Calculated properties

- the reaction HCl* → Cl* + H* on Rh(211) precovered with 5.6 Cl per nm², 1.07 nm² cell: optB88-vdW//rev-vdW-DF2 (remark: not checked against measurements) Δ_rE for separately adsorbed species -0.45 eV
- cyclo[CCCHCHCHCH]_ad → CCHCHCHCHC_ad on the (100) surface of Ir: r2SCAN+rVV10//rev-vdW-DF2 (remark: not checked against measurements) Δ_rE for separately adsorbed species 0.23 eV
- splitting of surface-bound TaI2 into adsorbed TaI and one iodine adatom on the aluminum-terminated (110) face of Al3Ta precovered with 9.3 carbon atoms per square nanometer, 1.4 nm² surface supercell: r2SCAN+rVV10//rev-vdW-DF2 (remark: this method puts whole depositions too far uphill; the surface itself rearranges; the layer rearranges into a lower form than its reference; a pose with a barely broken bond is lower; an adsorbed state may be short-lived; the layer has a lower arrangement that the search missed; the search may have missed a lower arrangement of the layer; may include a further rebuilding of the surface) Δ_rE for separately adsorbed species -0.47 eV
- HI dissociation (HI* → H* + I*) on Al/Ni-terminated NiAl(110) carrying 7.5 preadsorbed I per square nanometre, 0.94 nm² surface supercell: r2SCAN+rVV10//rev-vdW-DF2 (remark: not checked against measurements; the layer rearranges into a higher form than its reference, and a lower one may exist) Δ_rE for separately adsorbed species -0.22 eV
- amorphous As2Se3, reaction Se-Se + HF → Se-F + H-Se of one molecule with one Se-Se bond, mean over 3 typical bonds: r2SCAN on r2SCAN+rVV10 geometries (remark: the same calculation in r2SCAN+rVV10 missed its lab check on reaction energies; a learned potential made the glass; many such bonds gave no path; at some sites the attacked bond doesn't fully break) energy of the product minus that of the free molecule plus the empty glass 1.43 eV
- surface reaction Ta(CH3)(NH)Cl* → Ta(NH)Cl* + CH3* on the N termination of ε-phase TaN(10-11): RPBE//rev-vdW-DF2 (remark: this method puts whole depositions too far uphill) Δ_rE for separately adsorbed species 0.05 eV
- reaction AlH(CH3)Cl* → AlHCl* + CH3* on Al/Cu-terminated η2-CuAl(001) (axes b < c < a): rev-vdW-DF2 (remark: this method puts whole depositions too far uphill) Δ_rE for separately adsorbed species 0.17 eV
- dissociation of adsorbed cyclo[CH(CH2CH3)CH2CH2CH2CH2] into cyclo[C(CH2CH3)CH2CH2CH2CH2]* and H* on Co/Si-terminated CoSi2(110): r2SCAN+rVV10//rev-vdW-DF2 (remark: not checked against measurements) Δ_rE for separately adsorbed species 0.32 eV
- elementary step cyclo[CH(SiCl)CHCHCHCH]* → cyclo[CH(Si)CHCHCHCH]* + Cl* on ScSi(010) (Sc/Si termination, lattice parameters c < a < b): rev-vdW-DF2 (remark: not checked against measurements) Δ_rE for separately adsorbed species -1.90 eV
- surface reaction AlH3Cl* + ZrCl3* → ZrHCl3* + AlH2Cl* on Al-terminated D0_23-ZrAl3(110): r2SCAN+rVV10//rev-vdW-DF2 (remark: this method puts whole depositions too far uphill) Δ_rE for separately adsorbed species -0.95 eV
- reaction Cu(dmap)2* → Cu(CH3N(CH3)CH2C(CH3)O)(dmap)* + H* on Al-terminated θ-CuAl2(001), dmap: 1-dimethylamino-2-propoxide: RPBE//rev-vdW-DF2 (remark: this method puts whole depositions too far uphill; a bond is so stretched that an adsorbate may be little more than its pieces) Δ_rE for separately adsorbed species 0.36 eV
- bare GaN (11-20) surface, reaction Si2H6(g) → SiH3* + SiH3* (dissociative adsorption; SiH3 goes to the N atom and SiH3 to the Ga atom) at two bonded surface atoms (bare Ga and bare N), 1.14 nm² surface cell: HSE06-D3(BJ)//r2SCAN+rVV10 (remark: not checked against measurements) final-state energy referenced to the separated reactants -2.50 eV